DFT results

Q: What does DFT-r2SCAN give for an extra N atom in amorphous Ta4N5 (in one cell, at the most stable site, with nearby atoms Ta 1.98, Ta 2.04, Ta 2.26, Ta 2.27, Ta 2.33 Å away) (remark: a learned potential made the glass)?
A: The vibrational frequency of N in the fixed host (lowest of three modes) is 389 cm⁻¹, the vibrational frequency of N in the fixed host (middle of three modes) is 527 cm⁻¹ and the vibrational frequency of N in the fixed host (highest of three modes) is 800 cm⁻¹.